DFT results

When an ordered alloy with Al on 1 of 16 Si sites in Si (Fd-3m) (neutral Si15Al cell of symmetry F-43m, in shear on (111) along [11-2], other stresses relaxed) is calculated with DFT (r2SCAN), the d(Si–Al) of the most stretched bond at shear strain γ = 17.5% is 2.455 Å, the d(Si–Al) of the most stretched bond at shear strain γ = 21% is 2.468 Å, the d(Si–Al) of the most stretched bond at shear strain γ = 24.5% is 2.484 Å, the d(Si–Al) of the most stretched bond at shear strain γ = 28% is 2.495 Å, the d(Si–Al) of the most stretched bond at shear strain γ = 31.5% is 2.507 Å and the d(Si–Al) of the most stretched bond at shear strain γ = 35% is 2.516 Å.